Ag<sub>3</sub>Cu<sub>3</sub>Pt<sub>2</sub>La<sub>4</sub> (No. 42) / HISS (remark: doubtful: it relaxed to a cell whose proportions differ from the given one's by over 8%) / computed E<sub>gap</sub> 0.00 eV
FeLaGe (No. 109) / GGA-PBEsol (remark: not the ground state) / computed E<sub>gap</sub> 0.00 eV
Au<sub>2</sub>BaSiTe<sub>3</sub>Se (No. 1), uniaxial [100] strain of -0.8% / DD-r2SCANH / computed E<sub>gap</sub> 1.65 eV
OsThH<sub>6</sub> (No. 166), pressure: 2 GPa / PBEsol0 / computed E<sub>gap</sub> 3.90 eV
CaO2 (Immm), -0.75% biaxial strain in the (100) plane / GGA-PBEsol / computed E<sub>gap</sub> 1.92 eV
Al<sub>2</sub>Cs<sub>2</sub>P<sub>2</sub>S (No. 12), under biaxial strain of +2% in the (001) plane / PBEsol+D3(BJ) / computed E<sub>gap</sub> 1.67 eV
AuBaGe (No. 187) / LDA (VWN) / computed E<sub>gap</sub> 0.00 eV
Hg<sub>3</sub>CdBeS<sub>5</sub> (No. 160) / HSE / computed E<sub>gap</sub> 1.11 eV
Sn<sub>2</sub>InCuBa (No. 44), with the lattice vectors of BaPtInSn<sub>2</sub> / HSE / computed E<sub>gap</sub> 0.00 eV
Ti<sub>3</sub>VC<sub>2</sub>Si<sub>2</sub> (No. 25) / HSE / computed E<sub>gap</sub> 0.00 eV
In<sub>4</sub>N<sub>2</sub>PAs (No. 121) / HISS / computed E<sub>gap</sub> 0.00 eV
TiV<sub>3</sub>C<sub>2</sub>Ge<sub>2</sub> (No. 156) / HSE03 / computed E<sub>gap</sub> 0.00 eV
BS (No. 164) / GW (G0W0@HSE06) / computed E<sub>gap</sub> 3.73 eV; vs experiment: BS (rhombohedral (r-BS), R-3m): optical gap = 3.1 eV (powder, absorption onset at 400 nm, p-type, UV-vis absorption)
SnNi<sub>2</sub>O<sub>4</sub> (No. 227) / mBEEF (remark: not the ground state) / computed E<sub>gap</sub> 0.59 eV
HfCu<sub>2</sub>Ba<sub>2</sub>Se<sub>5</sub> (No. 12) / GGA-PBEsol / computed E<sub>gap</sub> 0.00 eV
Ba2Ga2TaNbO10 (P-1) / DD-RSH-CAM / computed E<sub>gap</sub> 6.07 eV
ordered AgCl<sub>0.75</sub>Br<sub>0.25</sub> (No. 121) / HISS / computed E<sub>gap</sub> 3.24 eV
ordered AlP<sub>0.5</sub>Sb<sub>0.5</sub> (No. 122) / r²SCAN / computed E<sub>gap</sub> 1.51 eV
Cu<sub>2</sub>Ni (No. 139), with the lattice vectors of PdCu<sub>2</sub> / HSE / computed E<sub>gap</sub> 0.00 eV
La3YO8 (Cm), on the lattice of YLu3O8 / SOGGA11-X / computed E<sub>gap</sub> 7.45 eV
CsRbK2Au2P2 (Pm) / HSE / computed E<sub>gap</sub> 1.44 eV
Hf<sub>2</sub>AlY<sub>3</sub>N<sub>4</sub> (No. 8) / HSE06+D3(BJ) / computed E<sub>gap</sub> 0.00 eV
Ti<sub>2</sub>SiN (No. 194) / PBEsol+DMFT / computed E<sub>gap</sub> 0.00 eV
ordered GaP<sub>0.4</sub>As<sub>0.4</sub>Sb<sub>0.2</sub> (No. 160) / r2SCANh / computed E<sub>gap</sub> 0.66 eV